## AuMo₄C₂As [No. 187]
r²SCAN results
mass per unit volume: 10.29 g cm⁻³
average distance from each atom to its closest neighbor: 2.274 Å
cell parameter a: 3.173 Å
unit-cell parameter c: 12.58 Å
average nearest-neighbor distance at the 3-coordinate Mo site: 2.127 Å

## Al₂B₃P₄N [No. 160]
r²SCAN results
mass per unit volume: 2.686 g cm⁻³
average distance from each atom to its closest neighbor: 1.964 Å
cell parameter a: 3.370 Å
unit-cell parameter c: 42.29 Å
average nearest-neighbor distance at the 4-coordinate N site: 1.896 Å

## RuBa₂H₆ [No. 225]
r²SCAN results
mass per unit volume: 4.894 g cm⁻³
average distance from each atom to its closest neighbor: 1.978 Å
cell parameter a: 8.032 Å
average nearest-neighbor distance at the 12-coordinate Ba site: 2.853 Å

## In₃BN₂As₂ [No. 8]
r²SCAN results
mass per unit volume: 6.107 g cm⁻³
average distance from each atom to its closest neighbor: 2.004 Å
cell parameter a: 13.62 Å
unit-cell edge length b: 3.690 Å
unit-cell parameter c: 6.412 Å
β (conventional cell): 115.9 deg

## gallium nitride [No. 136]
r²SCAN results
mass per unit volume: 5.845 g cm⁻³
average distance from each atom to its closest neighbor: 1.916 Å
cell parameter a: 5.468 Å
unit-cell parameter c: 3.183 Å
d_min(Ga–any atom): 1.916 Å
lab value: GaN (wurtzite, P63mc): density 6.1 g/cm³ (300 K)

## chalcopyrite ZnGeAs2 [I-42d]
HSE06 results
mass per unit volume: 5.247 g cm⁻³
average distance from each atom to its closest neighbor: 2.448 Å
cell parameter a: 5.700 Å
unit-cell parameter c: 11.21 Å
average bond length from Zn to its 4 closest atoms: 2.468 Å
lab value: density 5.325 g/cm³ (chalcopyrite, 298 K, X-ray), a = 5.672, c = 11.153 Å (chalcopyrite, 298 K)

## MoTa₂V₃C₆ [No. 99]
r²SCAN results
mass per unit volume: 9.404 g cm⁻³
average distance from each atom to its closest neighbor: 2.074 Å
cell parameter a: 3.050 Å
unit-cell parameter c: 12.96 Å
average nearest-neighbor distance at the 6-coordinate Mo site: 2.174 Å

## SnHf₃S₈ [No. 3]
r²SCAN results
mass per unit volume: 5.707 g cm⁻³
average distance from each atom to its closest neighbor: 2.515 Å
cell parameter a: 5.764 Å
unit-cell edge length b: 7.213 Å
unit-cell parameter c: 6.373 Å
β (conventional cell): 90.45 deg

## AlTi₇N₂ [No. 225]
r²SCAN results
mass per unit volume: 4.572 g cm⁻³
average distance from each atom to its closest neighbor: 2.240 Å
cell parameter a: 8.275 Å
average nearest-neighbor distance at the 12-coordinate Al site: 2.926 Å

## YIn2Sc3O6 [C2/m]
r²SCAN results
mass per unit volume: 4.834 g cm⁻³
average distance from each atom to its closest neighbor: 2.089 Å
cell parameter a: 5.942 Å
unit-cell edge length b: 10.30 Å
unit-cell parameter c: 6.480 Å
β (conventional cell): 107.8 deg

## Sc₃YAs₃S [No. 38]
r²SCAN results
mass per unit volume: 4.788 g cm⁻³
average distance from each atom to its closest neighbor: 2.718 Å
cell parameter a: 3.886 Å
unit-cell edge length b: 11.04 Å
unit-cell parameter c: 7.768 Å
average bond length from Sc to its 6 closest atoms: 2.734 Å

## A15 Mo3Ga [Pm-3n]
r²SCAN results
mass per unit volume: 9.828 g cm⁻³
average distance from each atom to its closest neighbor: 2.545 Å
cell parameter a: 4.944 Å
average bond length from Ga to its 12 closest atoms: 2.764 Å
lab value: a = 4.944 Å (A15)

## InGa2Al2P5 [R3m]
r²SCAN results
mass per unit volume: 3.589 g cm⁻³
average distance from each atom to its closest neighbor: 2.378 Å
cell parameter a: 3.923 Å
unit-cell parameter c: 48.22 Å
average nearest-neighbor distance at the 4-coordinate P site: 2.407 Å

## Zn₃AsBrCl₂ [No. 6]
r²SCAN results
mass per unit volume: 3.916 g cm⁻³
average distance from each atom to its closest neighbor: 2.387 Å
cell parameter a: 6.588 Å
unit-cell edge length b: 4.046 Å
unit-cell parameter c: 6.731 Å
β (conventional cell): 94.47 deg

## HZO [No. 115], superlattice with 1/1 periodicity
r²SCAN results
mass per unit volume: 8.249 g cm⁻³
average distance from each atom to its closest neighbor: 2.067 Å
cell parameter a: 3.589 Å
unit-cell parameter c: 5.215 Å
average bond length from Zr to its 4 closest atoms: 2.070 Å
average bond length from Hf to its 4 closest atoms: 2.063 Å

## Na2H2Cl3F [Pm]
r²SCAN results
mass per unit volume: 1.901 g cm⁻³
average distance from each atom to its closest neighbor: 1.724 Å
cell parameter a: 5.570 Å
unit-cell edge length b: 4.065 Å
unit-cell parameter c: 6.697 Å
β (conventional cell): 93.24 deg

## Ta4TiC2N3 [P3m1]
r²SCAN results
mass per unit volume: 12.78 g cm⁻³
average distance from each atom to its closest neighbor: 2.212 Å
cell parameter a: 2.976 Å
unit-cell parameter c: 14.19 Å
average nearest-neighbor distance at the 6-coordinate Ti site: 2.218 Å

## GaBN₂ [No. 8]
r²SCAN results
mass per unit volume: 5.299 g cm⁻³
average distance from each atom to its closest neighbor: 1.675 Å
cell parameter a: 10.60 Å
unit-cell edge length b: 2.849 Å
unit-cell parameter c: 5.058 Å
β (conventional cell): 117.1 deg

## CaCs₂S₂O₈ [No. 166]
r²SCAN results
mass per unit volume: 3.944 g cm⁻³
average distance from each atom to its closest neighbor: 1.764 Å
cell parameter a: 5.561 Å
average nearest-neighbor distance at the 6-coordinate Ca site: 2.508 Å

## BiPTe [No. 12], P = 1 GPa
r2SCAN+D3(BJ) results
mass per unit volume: 7.533 g cm⁻³
average distance from each atom to its closest neighbor: 2.739 Å
mean radius of the first coordination shell around the phosphorus site: 2.135 Å

## CsKRb2Te2 [P-3m1]
GGA-PBEsol results
mass per unit volume: 3.986 g cm⁻³
average distance from each atom to its closest neighbor: 3.640 Å
cell parameter a: 6.031 Å
unit-cell parameter c: 7.911 Å
average nearest-neighbor distance at the 7-coordinate Rb site: 3.738 Å

## Rb₃KI₄Br₂Cl₂ [No. 1]
GGA-PBEsol results
mass per unit volume: 3.466 g cm⁻³
average distance from each atom to its closest neighbor: 3.036 Å
cell parameter a: 6.600 Å
unit-cell edge length b: 6.605 Å
unit-cell parameter c: 11.61 Å
average bond length from Rb to its 5 closest atoms: 3.342 Å

## RhFe₂Mo [No. 139]
GGA-PBEsol results
mass per unit volume: 10.56 g cm⁻³
average distance from each atom to its closest neighbor: 2.576 Å
cell parameter a: 3.680 Å
unit-cell parameter c: 7.213 Å
average nearest-neighbor distance at the 12-coordinate Mo site: 2.585 Å

## NbTa₂Si [No. 40]
r²SCAN results
mass per unit volume: 12.10 g cm⁻³
average distance from each atom to its closest neighbor: 2.606 Å
cell parameter a: 5.144 Å
unit-cell edge length b: 7.179 Å
unit-cell parameter c: 7.180 Å
average bond length from Nb to its 14 closest atoms: 2.967 Å

## vanadium ditelluride [No. 164]
rVV10 results
mass per unit volume: 6.376 g cm⁻³
average distance from each atom to its closest neighbor: 2.742 Å
cell parameter a: 3.751 Å
unit-cell parameter c: 6.542 Å
average nearest-neighbor distance at the 6-coordinate V site: 2.742 Å
lab value: a = 3.689, c = 6.405 Å (CdI2 type)

## InS [F-43m]
r2SCAN+D3(BJ) results
mass per unit volume: 4.058 g cm⁻³
average distance from each atom to its closest neighbor: 2.692 Å
cell parameter a: 6.218 Å
d_min(In–any atom): 2.692 Å
lab value: InS (orthorhombic, Pnnm): density 5.2 g/cm³ (298 K)

## MoZr₂CN [No. 5]
r²SCAN results
mass per unit volume: 7.429 g cm⁻³
average distance from each atom to its closest neighbor: 2.175 Å
cell parameter a: 9.575 Å
unit-cell edge length b: 5.561 Å
unit-cell parameter c: 6.131 Å
β (conventional cell): 123.5 deg

## CaCs₂S₂ [No. 72]
HSE06 results
mass per unit volume: 3.204 g cm⁻³
average distance from each atom to its closest neighbor: 3.017 Å
cell parameter a: 7.778 Å
unit-cell edge length b: 13.78 Å
unit-cell parameter c: 7.157 Å
average bond length from S to its 2 closest atoms: 2.720 Å

## AuIn3Sb2Te2 [P-4m2]
r²SCAN results
mass per unit volume: 6.285 g cm⁻³
average distance from each atom to its closest neighbor: 2.797 Å
cell parameter a: 4.609 Å
unit-cell parameter c: 12.94 Å
average nearest-neighbor distance at the 4-coordinate Au site: 2.744 Å

## ScLi₃As₂ [No. 164]
r²SCAN results
mass per unit volume: 3.743 g cm⁻³
average distance from each atom to its closest neighbor: 2.557 Å
cell parameter a: 4.128 Å
unit-cell parameter c: 6.481 Å
average nearest-neighbor distance at the 6-coordinate Sc site: 2.847 Å

## HfLaMg₆ [No. 123]
r²SCAN results
mass per unit volume: 4.010 g cm⁻³
average distance from each atom to its closest neighbor: 3.098 Å
cell parameter a: 5.151 Å
unit-cell parameter c: 7.228 Å
average nearest-neighbor distance at the 8-coordinate Hf site: 3.046 Å

## VW2S4 [C2/m]
r²SCAN results
mass per unit volume: 7.830 g cm⁻³
average distance from each atom to its closest neighbor: 2.427 Å
cell parameter a: 13.11 Å
unit-cell edge length b: 3.253 Å
unit-cell parameter c: 5.922 Å
β (conventional cell): 113.3 deg